First-principles data

compound	theory	result
gas-phase reaction MoO2F2 + (CH3)3CNH2 → MoO2((CH3)3CNH)F + HF	ωB97X-D3(BJ)	distance between the Mo and F atoms of the reacting bond in the first reactant 1.84 Å; MBO(Mo–F) for the reacting bond in the first reactant 0.82; Hirshfeld charge of Mo in the first reactant 1.10 e; reacting H-N bond distance in reactant 2 1.02 Å; Mayer's bond order for the reacting hydrogen-nitrogen bond in the second-listed reactant 0.99
homogeneous gas reaction in which MoF5 and SiCl4 swap ligands to yield MoClF4 and SiCl3F	ωB97X-D3(BJ)	distance between the Mo and F atoms of the reacting bond in the first reactant 1.81 Å; MBO(Mo–F) for the reacting bond in the first reactant 0.96; Hirshfeld charge of Mo in the first reactant 1.08 e; reacting Si-Cl bond distance in reactant 2 2.02 Å; Mayer's bond order for the reacting silicon-chlorine bond in the second-listed reactant 1.25; Hirshfeld atomic charge q(Si) in the second reactant 0.34 e